DFT results

## monoclinic Ni3Sn4(20-1)/cubic Li3Sb(111) Schottky contact
r²SCAN+rVV10 with HSE06 band edges results
remark: this method failed a lab check: a barrier's change between two metals on one substrate
electron barrier height: 0.66 eV
hole barrier height: 0.37 eV

## orthorhombic Ni3B(011)/cubic ZnTe(110) Schottky contact
r²SCAN+rVV10 with HSE06 band edges results
remark: this method failed a lab check: a barrier's change between two metals on one substrate
electron barrier height: 1.12 eV
hole barrier height: 0.92 eV

## hexagonal MoP(0001)/tetragonal SrZnF4(101) Schottky contact
r²SCAN+rVV10 with HSE06 band edges results
remark: this method failed a lab check: a barrier's change between two metals on one substrate
electron barrier height: 1.61 eV
hole barrier height: 6.05 eV

## Tm on ZnSe(110)
r²SCAN with HSE06 band edges results
remark: this method failed a lab check: a barrier's change between two contacts on one III–V crystal; this method failed a lab check: a barrier's change between two nitrides or other such compounds on Si or Ge; 4f levels left out
electron barrier height: 0.10 eV
hole barrier height: 2.19 eV

## monolayer TiS3 on W(110)
r²SCAN+rVV10 with HSE06 band edges results
remark: the sheet didn't stay whole; this method failed a lab check: a barrier's change between two contacts, against spectra
electron barrier height: -0.024 eV
hole barrier height: 1.139 eV

## cubic NiMnSb(110)/tetragonal CdSnAs2(110) Schottky contact
r²SCAN+rVV10 with HSE06 band edges results
remark: this method failed a lab check: a barrier's change between two metals on one substrate
electron barrier height: -0.36 eV
hole barrier height: 0.56 eV

## a-BeO0.61N0.26 on InSb
r²SCAN with hybrid band edges results
remark: a learned potential made the glass; this method failed its lab check
electron barrier height: 4.282 eV
hole barrier height: 2.287 eV

## Er3Si5 on H-terminated diamond(110)
r²SCAN with HSE06 band edges results
remark: this method failed its lab check; 4f levels left out
electron barrier height: 4.17 eV
hole barrier height: 1.13 eV

## tetragonal FeNi(001)/HfO2(010) (Pbca) Schottky contact
r²SCAN+rVV10 with HSE06 band edges results
remark: this method failed a lab check: a barrier's change between two metals on one substrate
electron barrier height: 0.75 eV
hole barrier height: 5.26 eV

## a-La0.8Ti0.2O1.6 on 4H-SiC
r²SCAN with hybrid band edges results
remark: a learned potential made the glass; this method failed a lab check: barrier for electrons
electron barrier height: 0.369 eV

## Cmmm Nb5B6(010) on Pn-3m Cu2O(111)
r²SCAN+rVV10 with HSE06 band edges results
remark: this method failed a lab check: a barrier's change between two metals on one substrate
electron barrier height: 0.85 eV
hole barrier height: 1.10 eV

## Y3Si5 deposited on Si(111), with interfacial Be
r²SCAN with HSE06 band edges results
remark: this method failed its lab check
electron barrier height: 0.12 eV
hole barrier height: 1.00 eV

## α-FeSi2 on InGaP2(110)
r²SCAN with HSE06 band edges results
remark: this method failed a lab check: a barrier's change between two contacts on one III–V crystal; this method failed a lab check: a barrier's change between two nitrides or other such compounds on Si or Ge
electron barrier height: 0.93 eV
hole barrier height: 0.80 eV

## ZrRuSi deposited on ZnO(0001)
r²SCAN with HSE06 band edges results
remark: this method failed its lab check
electron barrier height: -1.01 eV
hole barrier height: 3.51 eV

## cubic YMg(100)/cubic ScF3(100) Schottky contact
r²SCAN+rVV10 with HSE06 band edges results
remark: this method failed a lab check: a barrier's change between two metals on one substrate
electron barrier height: 0.93 eV
hole barrier height: 7.86 eV

## PtSn2 on InP(110)
r²SCAN with HSE06 band edges results
remark: this method failed its lab check
electron barrier height: 0.44 eV
hole barrier height: 0.90 eV